Computed values

According to PBEsol, K4Pd2S5O in Cm has an orientationally averaged effective hole mass (harmonic average) of 2.053 m0, an isotropic shear modulus μ (Hill approximation) of 11.38 GPa, a VRH Young's modulus of 30.92 GPa, a highest phonon frequency at q = 0 for the cell used in the calculation of 362.3 cm⁻¹, a mixing energy relative to K2PdO3 and K2PdS3 in the C2/m structure of 32.81 meV per atom and a Poisson's ratio from the Hill-averaged bulk and shear moduli of 0.359.
According to r²SCAN, LaYRhPd in Amm2 has an electronic DOS in a window of about ±0.2 eV centered on the Fermi energy of 0.587 states/eV per atom, a ⟨vF⟩ of 4.482 10⁵ m/s, a Drude ħω_p (rms average over x, y and z) of 3.998 eV and a product of resistivity and electron mean free path, averaged over directions of 15.21 10⁻¹⁶ Ω m².
According to PET-OMAD-S (machine-learned potential), LaCu2SiAs in I4mm has a formation energy per atom of -0.6 eV per atom.
At the optB88-vdW level, RbTlO2 in R-3m, rhombohedral (lattice fixed to that of RbLaO2) shows an electron effective mass m* of 0.23 m0.
According to LDA, Mn in R-3m (-2% biaxial strain in the (0001) plane) has an electronic DOS in a window of about ±0.2 eV centered on the Fermi energy of 1.324 states/eV per atom, a ⟨vF⟩ of 3.232 10⁵ m/s, an E_strain of 17.15 meV per atom and a mean in-plane normal stress in the tension-positive convention of -14.28 GPa.
At the HSE06 level, Pb5SnTe6 in C2/m (+2.25% biaxial strain in the (100) plane, other dimensions held) shows a theoretical minimum direct band gap of 0.955 eV.
According to M08-SO, CdZnIn4O8 in R3m, rhombohedral (+1.6% equibiaxial strain in (0001), other strain components zero) has a theoretical minimum direct band gap of 4.677 eV.
At the PBEsol level, TiTaGaAl in Pmmm shows a cell volume per atom of 16 Å3/atom.
At the PET-OMAD-S (machine-learned potential) level, B4As3P in P-43m, cubic shows a longitudinal sound velocity vl (polycrystalline) of 7.838 km/s, a transverse acoustic velocity vT in polycrystalline form of 4.881 km/s and a ΘD (elastic) of 679.5 K.
According to r²SCAN, V3MoCu4Al4 in I4mm, tetragonal has a formation energy per atom of -0.2 eV per atom.
According to r²SCAN, LaGaSeS in Pm, monoclinic has a min. optical phonon freq. at Γ (imag. as negative) of 88.77 cm⁻¹.
At the PBEsol level, ScIn2AlN4 in Cmmm (at 3 GPa) (remark: without LO-TO splitting) shows a highest Γ-point phonon frequency of 659 cm⁻¹.